DFT-LDA gives the (100) surface of RbCl3 (P-1) (5.5 Å film) an ionisation energy of 7.0 eV.
r²SCAN+rVV10 predicts that PdNiAuIn2 (11-20) (P3m1) (8.7 Å film) has a specific surface energy of 1.3 J m-2.
PET-MAD-S 1.6 (machine-learned potential) gives the neutral molybdenum vacancy (site 1 of 2) in WMo4N5 (P-6m2) (40-atom cell, from the pure elements) a ΔEf of -0.8 eV.
r²SCAN gives a tin atom occupying an aluminum lattice site (7-fold site) in Sr3Au2Al7 (C2/m) (1 in 21) a near-Fermi-level density of states (DOS, window half-width ≈ 0.4 eV) of 0.383 states/eV per atom.